Computed values

1. amorphous WO3 with 4.1 OH per nm² (a model of tungsten's native oxide), carrying the product of O-H* + MoCp2H2 → O-MoH2(C5H5)* + CpH, reaction MoH2(C5H5)* + H2 → MoH3(C5H5)* + H* (with that H on an atom that held the fragment), 1.46 nm² cell: optB88-vdW//r²SCAN+rVV10 (remark: not checked against measurements; its electronic state is in doubt; one patch of a glass that a learned potential made) reaction energy from the separated reactants to the adsorbed products, with the surface annealed -0.19 eV
2. bare W(110), reaction AlEt3 → C6H14Al* + H* (by C-H scission; AlEt3 = triethylaluminium) at a full inhibitor layer of aniline (bound by aniline → C6H6N* + ½ H2; 2.7 per nm²), 1.48 nm² cell: r²SCAN+rVV10 (remark: not checked against measurements; an unconfirmed saddle; the inhibitors move aside, over an unknown barrier) ETS − E(separated reactants) 0.22 eV, activation barrier from the adsorbed state 1.64 eV, ΔETS = ETS(with inhibitor) − ETS(without inhibitor), best site on each surface 2.60 eV
3. hydroxylated rutile-type SnO2(110) with 4.7 μ1-OH and 4.7 μ2-OH per nm², reaction O-[C3H9Si]* + Hf(NMe2)4 → O-Hf(NMe2)3* + [C3H9Si]NMe2 (Hf(NMe2)4 = tetrakis(dimethylamido)hafnium) at a full inhibitor layer of (dimethylamino)trimethylsilane (bound by SiMe3(NMe2) + H* → SiC3H9* + C2H7N; 2.3 per nm²), less one molecule per cell,, 1.29 nm² cell, gas at 10 Pa: transition-state theory on rev-vdW-DF2//r²SCAN+rVV10 (remark: not checked against measurements; from a constrained structure, not a true saddle; other bonds change too; sensitive to the slab's thickness; with estimated vibrations) log10 of the net rate per site in s⁻¹ at 150 °C, ignoring competing reactions -30.4, log10 of the net rate per site in s⁻¹ at 250 °C, ignoring competing reactions -25.6, log10 of the net rate per site in s⁻¹ at 350 °C, ignoring competing reactions -22.3
4. clean Ru(0001), reaction [C4H11O3Si]H* + HfCl4 → [C4H11O3Si]HfCl3* + HCl at a full inhibitor layer of butyltrihydroxysilane (bound by Si(nBu)(OH)3 → SiC4H11O3* + ½ H2; 5.1 per nm²), 1.57 nm² cell: rev-vdW-DF2//r²SCAN+rVV10 (remark: not checked against measurements) ETS − E(separated reactants) 1.11 eV, activation barrier from the adsorbed state 1.43 eV, reaction energy from the separated reactants to the adsorbed products 1.07 eV, reaction energy from the separated reactants to the separated products 0.91 eV